Ba2SrGa2As4 (space group C2/m), electrons | r2SCAN + spin-orbit coupling (remark: The undoped crystal's own electrons and holes change the coefficient by 10 μV/K or more up to 10¹⁸ per cm³ at 300 K, up to 10¹⁹ at 600 K and up to 10²⁰ at 900 K, and the second set's often at heavier doping and lower temperature too. Those values hang on the gap, and on giving electrons and holes the same relaxation time. r2SCAN usually makes a gap too narrow. HSE06 gives these bands a gap of 0.44 eV) | highest power factor over relaxation time (300 K): 10 ×10¹⁰ W/(m K² s) | highest power factor over relaxation time (600 K): 24 ×10¹⁰ W/(m K² s) | highest power factor over relaxation time (900 K): 31 ×10¹⁰ W/(m K² s)
GaN (space group P42/mnm) | r²SCAN | mean on site force constant (Ga): 303 N/m | mean on site force constant (N): 306 N/m
BaLaAuTe2S (space group No. 63), hole transport | r2SCAN + spin-orbit coupling (remark: The undoped crystal's own electrons and holes change the coefficient by 10 μV/K or more up to 10¹⁸ per cm³ at 900 K, and the second set's often at heavier doping and lower temperature too. Those values hang on the gap, and on giving electrons and holes the same relaxation time. r2SCAN usually makes a gap too narrow) | highest power factor over relaxation time (with a coefficient of at least 100 microvolt per K, 300 K): 4.0 ×10¹⁰ W/(m K² s) | highest power factor over relaxation time (with a coefficient of at least 100 microvolt per K, 600 K): 20 ×10¹⁰ W/(m K² s)
ZnHfN2 (space group No. 141) | r²SCAN | energy above hull: 64 meV/atom | cohesive energy: 5.46 eV/atom | density: 9.95 g/cm³ | formation energy with spin-orbit coupling: -1.108 eV/atom
MgAgAs-type TiPtGe | r²SCAN | electron Frohlich coupling: 0.209 | electron polaron binding: 6.7 meV | electron polaron mass: 0.61 m_e | hole Frohlich coupling: 0.296 | hole polaron binding: 9.5 meV | hole polaron mass: 1.2 m_e
SbOF3 (space group No. 2) | r2SCAN+rVV10 and r2SCAN | electron Frohlich coupling: 3.54 | electron polaron binding: 178 meV | electron polaron mass: 1.6 m_e | hole Frohlich coupling: 14.5 | mean longitudinal polar phonon: 48 meV
ZnGa2Se3S (space group No. 1) | r²SCAN (remark: signs depend on the cell's orientation) | Pockels coefficient (r13): -0.29 pm/V | Pockels coefficient (r42): 0.28 pm/V | Pockels coefficient (r22): 0.27 pm/V | Pockels coefficient (r32): 0.26 pm/V | Pockels coefficient (r31): 0.18 pm/V | Pockels coefficient (r53): 0.15 pm/V
Au2InSbSe4 (space group No. 1) | r2SCAN+rVV10 | vibrational free energy (50 K): 19 meV/atom | vibrational free energy (100 K): 10 meV/atom | vibrational free energy (200 K): -22 meV/atom | vibrational free energy (298 K): -65 meV/atom | vibrational free energy (600 K): -240 meV/atom | vibrational free energy (1000 K): -534 meV/atom
BaTiTeO6 (space group No. 149), negative charge carriers (e⁻) | HSE06 + spin-orbit coupling | Seebeck coefficient at 300 K (doping 1e+18 per cm³): -493 μV/K | Seebeck coefficient at 300 K (doping 1e+19 per cm³): -298 μV/K | Seebeck coefficient at 300 K (doping 1e+20 per cm³): -129 μV/K | Seebeck coefficient at 300 K (doping 1e+21 per cm³): -34 μV/K
YInSe2 (space group No. 160) | r2SCAN and r2SCAN+rVV10 (remark: signs depend on the cell's orientation) | ions' part of the Pockels coefficient (r22): -7.25 pm/V | ions' part of the Pockels coefficient (r33): 5.78 pm/V | ions' part of the Pockels coefficient (r51): -1.14 pm/V | ions' part of the Pockels coefficient (r13): 1.94 pm/V
NaLa2TaO6 (space group No. 14), hole transport | r2SCAN + spin-orbit coupling | highest power factor over relaxation time (300 K): 15 ×10¹⁰ W/(m K² s) | highest power factor over relaxation time (600 K): 16 ×10¹⁰ W/(m K² s) | highest power factor over relaxation time (900 K): 15 ×10¹⁰ W/(m K² s)
AgBi2CuO2Se2 (space group P-4m2), electrons | HSE06 + spin-orbit coupling | Seebeck coefficient at 600 K (doping 1e+18 per cm³): -434 μV/K | Seebeck coefficient at 600 K (doping 1e+19 per cm³): -248 μV/K | Seebeck coefficient at 600 K (doping 1e+20 per cm³): -114 μV/K
CdSnSbAs (space group No. 24) | r2SCAN + spin-orbit coupling (remark: The undoped crystal's own electrons and holes change the coefficient by 10 μV/K or more up to 10¹⁹ per cm³ at 300 K, up to 10¹⁹ at 600 K and up to 10²⁰ at 900 K, and the second set's often at heavier doping and lower temperature too. Those values, of which some even have their sign reversed, hang on the gap, and on giving electrons and holes the same relaxation time. r2SCAN usually makes a gap too narrow. HSE06 gives these bands a gap of 0.01 eV) | undoped conductivity over relaxation time (a, 300 K): 0.52 ×10¹⁸ per Ω m s | undoped conductivity over relaxation time (a, 600 K): 1.5 ×10¹⁸ per Ω m s | undoped conductivity over relaxation time (a, 900 K): 3.0 ×10¹⁸ per Ω m s | undoped conductivity over relaxation time (b, 300 K): 0.45 ×10¹⁸ per Ω m s | undoped conductivity over relaxation time (b, 600 K): 1.3 ×10¹⁸ per Ω m s | undoped conductivity over relaxation time (b, 900 K): 2.9 ×10¹⁸ per Ω m s
Hf2S (space group No. 194) | PBEsol + spin-orbit coupling | resistivity rise at 300 K: 0.36 % per K | resistivity at 77 K: 7.5 μΩ cm | resistivity of 8nm wire along best of three axes at 300 K: 61 μΩ cm | current weighted mean free path at 300 K: 5.3 nm | Drude lifetime at 300 K: 12 fs | electronic thermal conductivity by Wiedemann Franz at 300 K: 16 W/(m K)
zircon-type HoAsO4, 300 K | r²SCAN | lattice thermal conductivity: 11 W/(m K) | isotopically pure lattice thermal conductivity: 11 W/(m K) | lattice thermal conductivity in 100 nm grains: 6.8 W/(m K) | lattice thermal diffusivity: 4.7 mm²/s | isochoric heat capacity: 2.37 MJ/(m³ K) | heat capacity weighted anharmonic linewidth percent of frequency: 1.3
Zr3N4 (space group No. 227), negative charge carriers (e⁻) | r2SCAN + spin-orbit coupling (remark: The undoped crystal's own electrons and holes change the coefficient by 10 μV/K or more up to 10¹⁸ per cm³ at 900 K, and the second set's often at heavier doping and lower temperature too. Those values hang on the gap, and on giving electrons and holes the same relaxation time. r2SCAN usually makes a gap too narrow. HSE06 gives these bands a gap of 1.59 eV) | Seebeck coefficient at 900 K (doping 1e+18 per cm³): -480 μV/K | Seebeck coefficient at 900 K (doping 1e+19 per cm³): -376 μV/K | Seebeck coefficient at 900 K (doping 1e+20 per cm³): -191 μV/K | Seebeck coefficient at 900 K (doping 1e+21 per cm³): -65 μV/K
CrMoO3 (space group No. 148), 300 K | r2SCAN+U | cubic forces at classical thermal displacements percent of harmonic: 15 | four phonon percent of heat carrying phonons scattering: 2 | tunnelling percent of conductivity: 1
ordered Sr0.5Ca0.5CrO4 (space group No. 119) | r²SCAN | refractive indices for light polarised (across c): 1.774 | refractive indices for light polarised (along c): 1.880
BaAsSe2 (space group No. 5) | r2SCAN+rVV10 and r2SCAN | elastic constant (C44): 6.0 GPa | elastic constant (C55): 14.9 GPa | elastic constant (C66): 2.0 GPa | elastic constant (C15): -4.7 GPa | elastic constant (C25): -1.6 GPa | elastic constant (C35): 3.2 GPa
CaCu3O4 (space group No. 223) | PBEsol+U | highest polar longitudinal frequency: 552 cm-1
Zn4O3S (space group No. 121) | r²SCAN (remark: signs depend on the cell's orientation) | piezoelectric strain coefficient (d14): -10.7 pC/N | piezoelectric strain coefficient (d36): -10.1 pC/N
CdFe2O4 spinel ferrite | r2SCAN+U | mean on site force constant (Cd): 166 N/m | mean on site force constant (Fe): 219 N/m | mean on site force constant (O): 185 N/m
Mn(OH)Cl (space group No. 62) | r2SCAN+U+rVV10 | volume: 14.1 Å³/atom
Y2FeAlO6 (space group No. 14) | r2SCAN+U | rms displacement along one axis at 0 K (Y): 0.035 Å | rms displacement along one axis at 0 K (Fe): 0.037 Å | rms displacement along one axis at 0 K (Al): 0.042 Å | rms displacement along one axis at 0 K (O): 0.053 Å